Calculated properties

- Cu (111), bare, reaction Ta(NtBu)(NMe2)3 → C10H26N4Ta* + H* (by C-H scission; Ta(NtBu)(NMe2)3 = (tert-butylimido)tris(dimethylamido)tantalum) at a full inhibitor layer of aniline (bound by aniline → C6H6N* + ½ H2; 5.4 per nm²), at a gas pressure of 10 Pa, in a 1.48 nm² simulation cell: transition-state theory on r2SCAN+rVV10 (remark: not checked against measurements; a surface atom is drawn up, over an unknown barrier; from a constrained structure, not a true saddle; the final products' energy is unknown; with estimated vibrations) log10 of the net rate per site in s⁻¹, ignoring competing reactions (150 °C) -35.7, log10 of the net rate per site in s⁻¹, ignoring competing reactions (250 °C) -29.8, log10 of the net rate per site in s⁻¹, ignoring competing reactions (350 °C) -25.8
- Mo(110)-(2×1)-O (0.5 ML, threefold hollow sites), reaction MoO2Cl2 → MoOCl2* + O* at a full inhibitor layer of aniline (bound by aniline → C6H6N* + ½ H2; 3.9 per nm²), at a gas pressure of 10 Pa, in a 1.82 nm² simulation cell: transition-state theory on optB88-vdW//r2SCAN+rVV10 (remark: not checked against measurements; from a constrained structure, not a true saddle; the product can fall back, so it assumes a further step that takes 1 s; the top may be a constrained point on the way into the layer; with estimated vibrations) log10 of the net rate per site in s⁻¹, ignoring competing reactions (250 °C) -13.7, log10 of the net rate per site in s⁻¹, ignoring competing reactions (400 °C) -13.8, log10 of the net rate per site in s⁻¹, ignoring competing reactions (550 °C) -13.7
- bare TiN(100), reaction Ru(EtCp)(NC4H4) → C11H12NRu* + H* (by C-H scission, on the surface's metal atoms; Ru(EtCp)(NC4H4) = (ethylcyclopentadienyl)(pyrrolyl)ruthenium) at a full inhibitor layer of acetic acid (bound by AcOH → C2H3O2* + ½ H2; 5.6 per nm²), less one molecule per cell,, 1.78 nm² cell, gas at 10 Pa: transition-state theory on rev-vdW-DF2//r2SCAN+rVV10 (remark: not checked against measurements; assumes that the H is carried off; from a constrained structure, not a true saddle; its electronic state is in doubt; other bonds change too; with estimated vibrations) log10 of the net rate per site in s⁻¹, ignoring competing reactions (150 °C) -8.2, log10 of the net rate per site in s⁻¹, ignoring competing reactions (250 °C) -6.6, log10 of the net rate per site in s⁻¹, ignoring competing reactions (350 °C) -5.7
- amorphous Si3N4 with 4.3 NH2 and 4.3 NH per nm², reaction [C8H17O3P]H* + HfCp(NMe2)3 → [C8H17O3P]Hf(C5H5)(NMe2)2* + HNMe2 (HfCp(NMe2)3 = (cyclopentadienyl)tris(dimethylamido)hafnium) at a full inhibitor layer of octylphosphonic acid (bound by OctPO3H2 + NH2* → PC8H18O3* + NH3; 4.3 per nm²), 1.16 nm² cell, gas at 10 Pa: transition-state theory on optB88-vdW//r2SCAN+rVV10 (remark: not checked against measurements; from a constrained structure, not a true saddle; its edge-sharing tetrahedra may be unusually reactive; one patch of a glass that a learned potential made; the final products' energy is unknown; the slab has a lower form; with estimated vibrations) log10 of the net rate per site in s⁻¹, ignoring competing reactions (150 °C) -64.0, log10 of the net rate per site in s⁻¹, ignoring competing reactions (250 °C) -52.6, log10 of the net rate per site in s⁻¹, ignoring competing reactions (350 °C) -44.8
- Ru (0001), bare, reaction Ir(MeCp)(chd) → C12H14Ir* + H* (by C-H scission; Ir(MeCp)(chd) = (1,3-cyclohexadiene)(methylcyclopentadienyl)iridium), at a gas pressure of 10 Pa, in a 1.01 nm² simulation cell: transition-state theory on optB88-vdW//r2SCAN+rVV10 (remark: r2SCAN+rVV10 missed its lab check on sticking probabilities; a higher saddle may lie on the way; assumes that the H is carried off; crowded by its periodic images; the adsorbed molecule has a nearly broken bond; with estimated vibrations) log10 of the net rate per site in s⁻¹, ignoring competing reactions (150 °C) 2.6, log10 of the net rate per site in s⁻¹, ignoring competing reactions (250 °C) 4.0, log10 of the net rate per site in s⁻¹, ignoring competing reactions (350 °C) 4.0, log10 of the net rate per site in s⁻¹, ignoring competing reactions (450 °C) 4.0
- Si0.5Ge0.5(100) with OH on the Si end and H on the Ge end of each dimer, placed on alternate sides of the row, reaction O-H* + Hf(NMe2)4 → O-Hf(NMe2)3* + HNMe2 (Hf(NMe2)4 = tetrakis(dimethylamido)hafnium), at a gas pressure of 10 Pa, in a 1.22 nm² simulation cell: transition-state theory on r2SCAN+rVV10 (remark: this method missed its lab check on sticking probabilities; an upper limit; no saddle was found; one random arrangement of the alloy) log10 of the net rate per site in s⁻¹, ignoring competing reactions (150 °C) 4.1, log10 of the net rate per site in s⁻¹, ignoring competing reactions (250 °C) 4.1, log10 of the net rate per site in s⁻¹, ignoring competing reactions (350 °C) 4.0, log10 of the net rate per site in s⁻¹, ignoring competing reactions (450 °C) 4.0
- amorphous WO3 with an OH density of 4.1 nm⁻², as a model of native W oxide, reaction O-[C5H13O2Si]* + HfCl4 → O-HfCl3* + [C5H13O2Si]Cl at a full inhibitor layer of trimethoxy(propyl)silane (bound by Si(nPr)(OMe)3 + H* → SiC5H13O2* + CH4O; 2.0 per nm²), less one molecule per cell,, at a gas pressure of 10 Pa, in a 1.46 nm² simulation cell: transition-state theory on optB88-vdW//r2SCAN+rVV10 (remark: not checked against measurements; a higher saddle may lie on the way; an unconfirmed saddle; one patch of a glass that a learned potential made; the by-product is still bonded; with estimated vibrations) log10 of the net rate per site in s⁻¹, ignoring competing reactions (150 °C) -18.3, log10 of the net rate per site in s⁻¹, ignoring competing reactions (250 °C) -12.3, log10 of the net rate per site in s⁻¹, ignoring competing reactions (350 °C) -9.1
- amorphous SiO2 with 4.1 OH per nm², reaction O-[C3H9Si]* + AlH3(NMe3) → O-AlH2(NMe3)* + [C3H9Si]H (AlH3(NMe3) = trihydrido(trimethylamine)aluminium) at a full inhibitor layer of (dimethylamino)trimethylsilane (bound by SiMe3(NMe2) + H* → SiC3H9* + C2H7N; 2.8 per nm²), less one molecule per cell,, 1.45 nm² cell, gas at 10 Pa: transition-state theory on ωB97M-V//r2SCAN+rVV10 (remark: not checked against measurements; from a constrained structure, not a true saddle; one patch of a glass that a learned potential made; the slab has a lower form; with estimated vibrations) log10 of the net rate per site in s⁻¹, ignoring competing reactions (150 °C) -5.4, log10 of the net rate per site in s⁻¹, ignoring competing reactions (250 °C) -4.6, log10 of the net rate per site in s⁻¹, ignoring competing reactions (350 °C) -4.0
- bare W(110), reaction [C6H5N]H* + Mo(NtBu)2(NMe2)2 → [C6H5N]Mo(NtBu)2(NMe2)* + HNMe2 (Mo(NtBu)2(NMe2)2 = bis(tert-butylimido)bis(dimethylamido)molybdenum) at a full inhibitor layer of aniline (bound by aniline → C6H6N* + ½ H2; 2.7 per nm²), less one molecule per cell,, 1.48 nm² cell, gas at 10 Pa: transition-state theory on r2SCAN+rVV10 (remark: not checked against measurements; with estimated vibrations) log10 of the net rate per site in s⁻¹, ignoring competing reactions (150 °C) -0.3, log10 of the net rate per site in s⁻¹, ignoring competing reactions (250 °C) -1.5, log10 of the net rate per site in s⁻¹, ignoring competing reactions (350 °C) -2.3
- hydroxylated monoclinic ZrO2(-111), with 4.5 bridging OH per nm², reaction O-H* + Ru(acac)3 → O-Ru(acac)2* + Hacac (Ru(acac)3 = tris(acetylacetonato)ruthenium), 1.33 nm² cell, gas at 10 Pa: transition-state theory on r2SCAN+rVV10 (remark: this method missed its lab check on sticking probabilities; a lower, reacted state exists; an upper limit; crowded by its periodic images) log10 of the net rate per site in s⁻¹, ignoring competing reactions (150 °C) 1.1, log10 of the net rate per site in s⁻¹, ignoring competing reactions (250 °C) 0.0, log10 of the net rate per site in s⁻¹, ignoring competing reactions (350 °C) -0.7, log10 of the net rate per site in s⁻¹, ignoring competing reactions (450 °C) -1.2
- NH2/OH/NH-terminated amorphous Si2N2O (1.7, 3.4 and 3.4 groups/nm², respectively), reaction O-H* + Hf(MeCp)2Me(OMe) → O-Hf(MeCp)2(OMe)* + CH4 (Hf(MeCp)2Me(OMe) = methoxo(methyl)bis(methylcyclopentadienyl)hafnium), at a gas pressure of 10 Pa, in a 1.18 nm² simulation cell: transition-state theory on HSE06-D3(BJ)//r2SCAN+rVV10 (remark: r2SCAN+rVV10 missed its lab check on sticking probabilities; its edge-sharing tetrahedra may be unusually reactive; one patch of a glass that a learned potential made; the slab has a lower form; with estimated vibrations) log10 of the net rate per site in s⁻¹, ignoring competing reactions (150 °C) -1.1, log10 of the net rate per site in s⁻¹, ignoring competing reactions (250 °C) -1.7, log10 of the net rate per site in s⁻¹, ignoring competing reactions (350 °C) -2.1, log10 of the net rate per site in s⁻¹, ignoring competing reactions (450 °C) -2.4
- bare amorphous Al2O3 surface, reaction Ru(tmm)(CO)3 → Ru(tmm)(CO)2* + CO (Ru(tmm)(CO)3 = tricarbonyl(trimethylenemethane)ruthenium) at a full inhibitor layer of (dimethylamino)trimethylsilane (bound by SiMe3(NMe2) → SiC4H12N* + CH3*; 0.9 per nm²), at a gas pressure of 10 Pa, in a 1.11 nm² simulation cell: transition-state theory on ωB97M-V//r2SCAN+rVV10 (remark: not checked against measurements; an unconfirmed saddle; one patch of a glass that a learned potential made; the separated products may be too high; with estimated vibrations) log10 of the net rate per site in s⁻¹, ignoring competing reactions (150 °C) -7.2, log10 of the net rate per site in s⁻¹, ignoring competing reactions (250 °C) -5.9, log10 of the net rate per site in s⁻¹, ignoring competing reactions (350 °C) -5.1
- Pt (111), bare, reaction [C6H7N]* + Ru(tmm)(CO)3 → [C6H7N]Ru(tmm)(CO)2* + CO (Ru(tmm)(CO)3 = tricarbonyl(trimethylenemethane)ruthenium) at a full inhibitor layer of aniline (bound by aniline → aniline*; 1.8 per nm²), at a gas pressure of 10 Pa, in a 1.67 nm² simulation cell: transition-state theory on r2SCAN+rVV10 (remark: not checked against measurements; a spectator ligand has slipped on or left its metal; an unconfirmed saddle; the product can fall back, so it assumes a further step that takes 1 s; the separated products may be too high; with estimated vibrations) log10 of the net rate per site in s⁻¹, ignoring competing reactions (150 °C) 2.6, log10 of the net rate per site in s⁻¹, ignoring competing reactions (250 °C) 1.5, log10 of the net rate per site in s⁻¹, ignoring competing reactions (350 °C) -0.9
- Mo native oxide, modeled as a-MoO3 with 4.1 OH/nm², reaction [C6H6N]* + Ru(tmm)(CO)3 → [C6H6N]Ru(tmm)(CO)2* + CO (Ru(tmm)(CO)3 = tricarbonyl(trimethylenemethane)ruthenium) at a full inhibitor layer of aniline (bound by aniline + OH* → C6H6N* + H2O; 2.7 per nm²), less one molecule per cell,, at a gas pressure of 10 Pa, in a 1.46 nm² simulation cell: transition-state theory on HSE06-D3(BJ)//r2SCAN+rVV10 (remark: not checked against measurements; a structure isn't fully relaxed; from a constrained structure, not a true saddle; one patch of a glass that a learned potential made; with estimated vibrations) log10 of the net rate per site in s⁻¹, ignoring competing reactions (150 °C) -15.0, log10 of the net rate per site in s⁻¹, ignoring competing reactions (250 °C) -12.3, log10 of the net rate per site in s⁻¹, ignoring competing reactions (350 °C) -10.3
- amorphous HfO2 with 6.7 OH per 100 Å² of surface, reaction C5H9O2* + H2O → tBuCOOH + OH* at a full inhibitor layer of pivalic acid (bound by tBuCOOH + OH* → C5H9O2* + H2O; 3.3 per nm²), at a gas pressure of 10 Pa, in a 1.19 nm² simulation cell: transition-state theory on HSE06-D3(BJ)//r2SCAN+rVV10 (remark: r2SCAN+rVV10 missed its lab check on layers' densities and losses; a higher saddle may lie on the way; includes a rearrangement of the surface; one patch of a glass that a learned potential made) log10 of the net rate per site in s⁻¹, ignoring competing reactions (150 °C) -3.0, log10 of the net rate per site in s⁻¹, ignoring competing reactions (250 °C) -1.7, log10 of the net rate per site in s⁻¹, ignoring competing reactions (350 °C) -1.2, log10 of the net rate per site in s⁻¹, ignoring competing reactions (450 °C) -1.0
- w-CoO(0001) with a bridging OH density of 5.7 × 10¹⁴ cm⁻² (Co native oxide model), reaction C3H9Si* + H2 → C3H10Si + H* at a full inhibitor layer of (dimethylamino)trimethylsilane (bound by SiMe3(NMe2) + H* → SiC3H9* + C2H7N; 2.8 per nm²), at a gas pressure of 10 Pa, in a 1.40 nm² simulation cell: transition-state theory on r2SCAN+rVV10 (remark: this method missed its lab check on layers' densities and losses; with estimated vibrations) log10 of the net rate per site in s⁻¹, ignoring competing reactions (150 °C) -16.2, log10 of the net rate per site in s⁻¹, ignoring competing reactions (250 °C) -12.5, log10 of the net rate per site in s⁻¹, ignoring competing reactions (350 °C) -10.0, log10 of the net rate per site in s⁻¹, ignoring competing reactions (450 °C) -8.2
- clean NiAl (110) facet, reaction Ru(EtCp)2 → Ru(EtCp)* + EtCp* (Ru(EtCp)2 = bis(ethylcyclopentadienyl)ruthenium), at a gas pressure of 10 Pa, in a 0.92 nm² simulation cell: transition-state theory on r2SCAN+rVV10 (remark: this method missed its lab check on sticking probabilities; a lower path may exist; crowded by its periodic images; the product can fall back, so it assumes a further step that takes 1 s; with estimated vibrations) log10 of the net rate per site in s⁻¹, ignoring competing reactions (150 °C) -12.5, log10 of the net rate per site in s⁻¹, ignoring competing reactions (250 °C) -10.2, log10 of the net rate per site in s⁻¹, ignoring competing reactions (350 °C) -9.4, log10 of the net rate per site in s⁻¹, ignoring competing reactions (450 °C) -9.8
- disordered RuO2 layer on Ru(0001), with 3.8 OH per nm² (a model of ruthenium's native oxide), reaction C3H9OSi* + H* → C3H10OSi at a full inhibitor layer of (dimethylamino)trimethylsilane (bound by SiMe3(NMe2) + H* → SiC3H9* + C2H7N; 2.5 per nm²), 1.57 nm² cell: transition-state theory on optB88-vdW//r2SCAN+rVV10 (remark: r2SCAN+rVV10 missed its lab check on layers' densities and losses; its electronic state is in doubt; one patch of a glass that a learned potential made; the loss may only thin the layer) log10 of the net rate per site in s⁻¹, ignoring competing reactions (150 °C) -1.9, log10 of the net rate per site in s⁻¹, ignoring competing reactions (250 °C) 2.2, log10 of the net rate per site in s⁻¹, ignoring competing reactions (350 °C) 4.9, log10 of the net rate per site in s⁻¹, ignoring competing reactions (450 °C) 6.8
- AlN(0001), with NH2 on three in four of the top Al atoms and NH3 on the rest, carrying the product of N-H* + Ru(dmpd)2 → N-Ru(dmpd)* + Hdmpd, reaction Ru(dmpd)* + H2 → RuH* + Hdmpd, at a gas pressure of 10 Pa, in a 1.00 nm² simulation cell: transition-state theory on r2SCAN+rVV10 (remark: not checked against measurements; a structure isn't fully relaxed; the polar slab has an unscreened field; the precursor's own reaction is doubtful; the product can fall back, so it assumes a further step that takes 1 s; the reference surface relaxed to a lower form; the saddle may be that of another motion) log10 of the net rate per site in s⁻¹, ignoring competing reactions (150 °C) -16.1, log10 of the net rate per site in s⁻¹, ignoring competing reactions (250 °C) -14.8, log10 of the net rate per site in s⁻¹, ignoring competing reactions (350 °C) -14.0, log10 of the net rate per site in s⁻¹, ignoring competing reactions (450 °C) -12.5
- silicon (100)-(2×1) surface in which every dimer carries one NH2 group and one hydrogen atom (NH2 always on the same side of the row), reaction [C4H9S]* + Ru(EtCp)2 → EtCp* + [C4H9S]Ru(EtCp) (Ru(EtCp)2 = bis(ethylcyclopentadienyl)ruthenium) at a full inhibitor layer of butanethiol (bound by BuSH + NH2* → C4H9S* + NH3; 3.4 per nm²), less one molecule per cell,, at a gas pressure of 10 Pa, in a 1.18 nm² simulation cell: transition-state theory on rev-vdW-DF2//r2SCAN+rVV10 (remark: not checked against measurements; a higher saddle may lie on the way; crowded by its periodic images; from a constrained structure, not a true saddle; with estimated vibrations) log10 of the net rate per site in s⁻¹, ignoring competing reactions (150 °C) -36.2, log10 of the net rate per site in s⁻¹, ignoring competing reactions (250 °C) -29.9, log10 of the net rate per site in s⁻¹, ignoring competing reactions (350 °C) -25.6
- bare W-terminated WC(0001), reaction Hf(NEtMe)4 → Hf(NEtMe)3* + NEtMe* (Hf(NEtMe)4 = tetrakis(ethylmethylamido)hafnium), at a gas pressure of 10 Pa, in a 0.88 nm² simulation cell: transition-state theory on optB88-vdW//r2SCAN+rVV10 (remark: r2SCAN+rVV10 missed its lab check on sticking probabilities; a lower, reacted state exists; crowded by its periodic images; the product can fall back, so it assumes a further step that takes 1 s; with estimated vibrations) log10 of the net rate per site in s⁻¹, ignoring competing reactions (150 °C) -9.1, log10 of the net rate per site in s⁻¹, ignoring competing reactions (250 °C) -7.6, log10 of the net rate per site in s⁻¹, ignoring competing reactions (350 °C) -6.6, log10 of the net rate per site in s⁻¹, ignoring competing reactions (450 °C) -5.8
- clean c-TaN(100), distorted, reaction MoCl5 → MoCl4* + Cl* at a full inhibitor layer of (dimethylamino)trimethylsilane (bound by SiMe3(NMe2) → SiC5H14N* + ½ H2; 1.9 per nm²), less one molecule per cell,, at a gas pressure of 10 Pa, in a 1.54 nm² simulation cell: transition-state theory on rev-vdW-DF2//r2SCAN+rVV10 (remark: not checked against measurements; its electronic state is in doubt; the ideal slab's distortion is peculiar to this cell; the product can fall back, so it assumes a further step that takes 1 s; with estimated vibrations) log10 of the net rate per site in s⁻¹, ignoring competing reactions (250 °C) 0.8, log10 of the net rate per site in s⁻¹, ignoring competing reactions (400 °C) 0.6, log10 of the net rate per site in s⁻¹, ignoring competing reactions (550 °C) 0.5